LaNi10Si2 in P4/nmm, tetragonal by r2SCAN => nearest-neighbour bond length d(Ni–Si) 2.31 Å, shortest Ni–Ni distance 2.37 Å, nearest-neighbour bond length d(La–Ni) 2.93 Å
La3RuBi in Pnma, orthorhombic by r²SCAN+rVV10 => nearest-neighbour bond length d(La–Ru) 2.46 Å, nearest-neighbour bond length d(La–Bi) 3.41 Å
EuCoO3 in Pnma, orthorhombic by r²SCAN+U => nearest-neighbour bond length d(Co–O) 1.93 Å, nearest-neighbour bond length d(Eu–O) 2.31 Å
RbU(PO4)2 in P-3m1, trigonal by r²SCAN+U => nearest-neighbour bond length d(P–O) 1.48 Å, nearest-neighbour bond length d(U–O) 2.14 Å, nearest-neighbour bond length d(Rb–O) 3.24 Å